DFT results

Formula & Symmetry & Functional & Result \\
\hline
CTe₂ & P4₂/mnm & rVV10 & hole mass (harmonic mean over directions) 0.400 m_e \\
CrNiF6 & R-3 & r²SCAN0 & theoretical smallest direct gap 3.856 eV; largest spin moment on one atom 1.833 μB \\